First-principles data

Ni$_{12}$Zn$_{4}$N$_{3}$ (space group Im$\bar{3}$m) | r²SCAN | heat of formation: -0.17 eV/atom
Sr$_{2}$MgO$_{2}$Cl$_{2}$ (space group I4/mmm) | r2SCAN+rVV10 | heat of formation: -3.00 eV/atom
Ba$_{2}$Pd$_{3}$PtTl$_{2}$In$_{2}$ (space group Pm) | r²SCAN | heat of formation: -0.63 eV/atom
Lu$_{8}$YAl$_{7}$O$_{24}$ (space group P$\bar{1}$) | PBE0 | heat of formation: -3.42 eV/atom
Sr$_{2}$LaCuNi$_{2}$Mo$_{2}$O$_{12}$ (space group P2$_{1}$) | r2SCAN+U | heat of formation: -2.25 eV/atom
BaCuSi (space group C2/m) | r²SCAN | heat of formation: -0.38 eV/atom
NbTe4 (space group P4/mcc) | r2SCAN+rVV10 | heat of formation: -0.36 eV/atom
rock-salt yttrium mononitride (space group Fm$\bar{3}$m) | r2SCAN+rVV10 | heat of formation: -2.04 eV/atom [observed: formation enthalpy -71.5 kcal/mol (fcc, 298 K)]
NaLi3Rh2O6 (space group C2/m) | r²SCAN | heat of formation: -1.53 eV/atom
Ba2Mg17 (space group R-3m) | r²SCAN | heat of formation: -0.07 eV/atom
PdCuAl2 (space group Fm-3m) | r²SCAN | heat of formation: -0.57 eV/atom
alpha-TiNI (space group Pmmn) | rev-vdW-DF2 | heat of formation: -1.26 eV/atom
TaB$_{17}$N$_{18}$ (space group Cm) | HSE06+D3 | heat of formation: -1.16 eV/atom
Cr$_{5}$Si$_{2}$B$_{6}$ (space group Amm2) | r²SCAN | heat of formation: -0.30 eV/atom
LiMg$_{3}$IrPtGa$_{2}$ (space group P3m1) | r2SCAN+rVV10 | heat of formation: -0.56 eV/atom
Hf3SnO8 (space group P-1) | r²SCAN | heat of formation: -3.30 eV/atom
HfZr2Ni2 (space group Pnnm) | r²SCAN | heat of formation: -0.35 eV/atom
Cu$_{2}$WTe$_{2}$Se$_{2}$ (space group Fmm2) | r²SCAN | heat of formation: -0.25 eV/atom
InNb$_{5}$Te$_{3}$ (space group Cm) | r2SCAN+rVV10 | heat of formation: -0.32 eV/atom
CaIn$_{2}$Te$_{2}$ (space group R$\bar{3}$m) | r2SCAN+rVV10 | heat of formation: -0.89 eV/atom
GaSnSbSiS$_{6}$ (space group P$\bar{1}$) | optB86b-vdW | heat of formation: -0.49 eV/atom
TaGaAs (space group C2/m) | r²SCAN | heat of formation: -0.30 eV/atom
La6AsS5 (space group C2/m) | PBEsol | heat of formation: -2.13 eV/atom
Sc$_{4}$Zr$_{2}$Nb$_{4}$GeC$_{8}$ (space group P2/m) | r²SCAN | heat of formation: -0.77 eV/atom
TaSbO$_{4}$ (space group C2/c) | r²SCAN | heat of formation: -2.42 eV/atom
Li7Sr8Mg3Ga8Al14N31 (space group P1) | r²SCAN | heat of formation: -1.10 eV/atom
Y$_{10}$Rh$_{3}$Pd$_{27}$ (space group I4) | r²SCAN | heat of formation: -0.82 eV/atom
Cs$_{2}$Co$_{3}$Sb$_{3}$ (space group P6$_{3}$/mcm) | r2SCAN+rVV10 | heat of formation: 0.07 eV/atom
TaW$_{2}$Mo (space group Pmma) | r²SCAN | heat of formation: -0.12 eV/atom
Li$_{2}$ZnSnS$_{4}$ (space group I$\bar{4}$) | r2SCAN+rVV10 | heat of formation: -1.05 eV/atom
Ni2V4MoO15 (space group P-1) | r2SCAN+U+rVV10 | heat of formation: -2.01 eV/atom
Ni$_{3}$Ga$_{2}$Al$_{2}$ (space group I4/mmm) | r²SCAN | heat of formation: -0.43 eV/atom